First-principles data

Formula & Space group & Method & Remark & ΔH_mix relative to Sc2IrNi3 (R-3m) and Sc2IrPt3 (R-3m) [meV per atom] \\
\hline
Sc2IrNiPt2 & C2/m & BLYP & doubtful: it includes the strain energy of another functional's geometry & -63.41 \\
monoclinic Sc2IrNi2Pt & C2/m, no. 12 & BLYP & doubtful: it includes the strain energy of another functional's geometry & -56.69 \\